PBEsol gives Zr2CaSrO6 in I-42m (+2% uniaxial strain along [001], other dimensions held) a strain energy of 5.703 meV per atom and a tension-positive uniaxial stress of 6.911 GPa.

SevenNet-0 (machine-learned potential) predicts that TiHfSi4 in Amm2 (+2% uniaxial strain along [001]) has a cell volume per atom of 15.7 Å³/atom.

SevenNet-l3i5 (machine-learned potential) gives YGaN2 in Pmc2_1 a lowest optical phonon frequency at Γ (imaginary shown as negative) of 87.06 1/cm.

LDA predicts that Ni2Pt2GeSi3 in Pm (remark: doubtful: it includes the strain energy of another functional's geometry) has a formation energy of -0.59 eV/atom.

LDA predicts that cadmium fluoride in P3_121 (remark: doubtful: it includes the strain energy of another functional's geometry) has a relative energy E_rel (reference: P6222 structure) of -201.0 meV per atom.

PBEsol predicts that Zn4LaLiGe4 in P4mm (+3% uniaxial strain along [110]) has a lattice parameter a of 4.267 Å, a lattice constant c of 10.45 Å, a mass per unit volume of 6.099 g/cm³, a mean NN distance of 2.601 Å, a shortest center-to-vertex distance in the Ge coordination polyhedron of 2.384 Å and a largest Ge–ligand distance in the first coordination shell of 2.609 Å.

PBEsol predicts that NbWO5 in Amm2 has a mass per unit volume of 6.285 g/cm³, a mean NN distance of 1.915 Å, a lattice parameter a of 3.826 Å, a b-axis length of 3.807 Å, a lattice constant c of 12.94 Å and an average Nb-site bond length (5 nearest neighbors) of 1.943 Å.

TPSS gives Ir3LaSi2 in P6/mmm (at 2.5 GPa) a N(E) within ~0.2 eV of E_F of 0.240 states/eV per atom.

Experiment gives GaInO3 (β-Ga2O3 type, C2/m) a band gap of 3.3 eV (approximate). PBE0 predicts that GaInO3 in R3c has a calculated energy band gap of 4.12 eV.

r2SCAN predicts that PdTiSi2 in Pmc2_1 (+1% biaxial strain in the (100) plane) has a N(E) within ~0.2 eV of E_F of 0.367 states/eV per atom.

PBE gives VNb in Cmmm (+1.5% shear strain between [100] and [001]) (remark: without LO-TO splitting) a highest phonon wavenumber at q = 0 (without LO–TO splitting) of 226 1/cm.

PBEsol predicts that L12 Pt3Zn in Pm-3m (remark: without LO-TO splitting) has a highest phonon wavenumber at q = 0 (without LO–TO splitting) of 199 1/cm.

B3LYP predicts that caesium sulfide in P6_3/mmc has a calculated energy band gap of 3.89 eV.

PBEsol gives Al3Ni5 in Cmmm (-3% biaxial strain in the (001) plane) a largest Ni–ligand distance in the first coordination shell of 2.791 Å and an ε_⊥ (normal to the (001) plane) of 2.826 %.

MACE-MPA-0 (machine-learned potential) gives Ni6PdMn in P4/mmm a cell volume per atom of 11.8 Å³/atom.

PBE gives GaIn2P3 in Cm a CBM effective mass of 0.06 m0.